Simulation summary

Cs1 In1 O2 (Pbca, orthorhombic) / r²SCAN / ΔHf: -1.7 eV/atom
hexagonal GeSb2Te4 (R-3m, rhombohedral) / r2SCAN+rVV10 / ΔHf: -0.1 eV/atom; vs lab value: formation enthalpy -79.14 kJ/mol, or -0.1172 eV/atom (layered tetradymite-like, 298 K, silver-saturated, extrapolated from 455-505 K, EMF of galvanic cells)
Mg3 Sb2 (P2/m, monoclinic) / r²SCAN / ΔHf: -0.5 eV/atom; vs lab value: Mg3 Sb2 (P-3m1): formation enthalpy -71.7 kcal/mol, or -0.622 eV/atom (298 K)
Sc2PS (P4/mmm) / r²SCAN / ΔHf: -2.0 eV/atom
C6 La1 O1 (P-3m1, trigonal) / r²SCAN / ΔHf: -0.8 eV/atom
Ca1 N2 Si1 (Pbca, orthorhombic) / r²SCAN / ΔHf: -1.4 eV/atom
Na1 S1 Sr1 (P4/nmm, tetragonal) / r²SCAN / ΔHf: -1.5 eV/atom
La6 Te8 Tl1 (Fm-3m, cubic) / r2SCAN+rVV10 / ΔHf: -1.7 eV/atom
Zr2TiS3Br3 (Pmmn) / r2SCAN+rVV10 / ΔHf: -1.7 eV/atom
Mn2 Si1 W1 (Fm-3m, cubic) / PBEsol / ΔHf: -0.3 eV/atom
B4 Mg3 O1 (P-3m1, trigonal) / r²SCAN / ΔHf: -0.9 eV/atom
SnSbTe (P3m1) / r2SCAN+rVV10 / ΔHf: -0.2 eV/atom
Ba1 Cs1 Sb1 (Pnma, orthorhombic) / r²SCAN / ΔHf: -1.0 eV/atom
Br4 S1 Se1 Tl8 (I-4, tetragonal) / r²SCAN / ΔHf: -0.7 eV/atom
Zr4TiN5 (I4/m) / r²SCAN / ΔHf: -1.9 eV/atom
HfTaCN (P-3m1) / r²SCAN / ΔHf: -1.2 eV/atom